First-principles data

[LAK on r2SCAN geometries] Ga2O3 in the amorphous state, O atom (bonded to 3 Ga at 1.81 to 1.95 Å), pristine, quenched model 6 (remark: such values missed their lab check; a learned potential made the glass): ¹⁷O quadrupolar coupling constant C_Q = 3.87 MHz